Calculated properties

1. a Σ11(113) grain boundary in Cu with S in hole 2: r²SCAN excess volume 1.66 Å, specific resistance 1.135 fΩ m²
2. Rh Σ5(210) GB with B_i (site 1) + Si_Rh (tight site): r²SCAN excess volume 1.23 Å, specific resistance 0.897 fΩ m²